First-principles data

## AlInS2Se [Cc]
PET-OMat-S (machine-learned potential) results
bulk modulus B: 25 GPa

## Mg4TiAg [P4/mmm], fixed Mg4ScAg cell
DFT (LDA) results
DOS near EF (about ±0.2 eV): 0.698 states/eV per atom

## Ga2NAs [P3m1]
HISS results
DOS near EF (about ±0.2 eV): 0.067 states/eV per atom

## BaSrInRh3O8 [R3m]
DFT-r2SCAN results
E_f: -1.64 eV per atom

## ordered CaCuSb0.25As0.75 [I4mm], pressure: 10 GPa
r2SCAN+D4 results
DOS near EF (about ±0.4 eV): 0.098 states/eV per atom

## ZrTiPd2Cu2Al2 [P-4m2]
PET-MAD-S 1.6 (machine-learned potential) results
atomic volume: 15.0 Å^3/atom

## RbNaMgO2 [C2/c]
AM05 results
remark: without LO-TO splitting
top zone-centre optical mode: 542 cm^-1

## LaRu2SiP [I4mm]
PET-OMat-S (machine-learned potential) results
atomic volume: 17.5 Å^3/atom